Calculated properties

Compound; Space group; System; Method; Remark; Result
AgCu₄NiSn₂; Pmm2; -2% uniaxial strain along [010]; DFT-r2SCAN; -; "longest center-to-vertex distance in the Ag coordination polyhedron 2.990 Å; avg. transverse strain ε_T 0.646 %"
C₆H₅N₃OTe; P2₁; at 6 GPa; r2SCAN+D3(BJ); -; calculated lowest direct band-gap energy E_dir 1.789 eV
NbCo₆Ni₅; Cmmm; -; DFT-r2SCAN; -; "electronic density of states near the Fermi level (within about 0.4 eV) 1.116 states/eV per atom; spin polarization near the Fermi level -57.08 %; max. atomic spin moment m_s 1.883 Bohr magnetons"
CrPd9Ag2; P4/mmm; spins ferromagnetic; TPSS; doubtful; magnetic moment 0.26 Bohr magnetons per atom
Fe5Si; P-62m; -0.5% biaxial strain in the (0001) plane; DFT-r2SCAN; doubtful; "strain-induced change in total energy 0.563 meV atom⁻¹; mean in-plane stress σ_∥ (positive = tensile) -1.939 GPa"
MgHg3Se3Te; Pmm2; -; DFT (LDA); -; electronic density of states near the Fermi level (within about 0.2 eV) 0.424 states/eV per atom
RbBrCl₂; R-3m; -1% biaxial strain in the (0001) plane; GW (G₀W₀@PBE); -; calculated lowest direct band-gap energy E_dir 5.253 eV
Mg₃Cu₄Sn; I4/mmm; -; PET-OMat-S (machine-learned potential); -; ΔH_f -0.09 eV per atom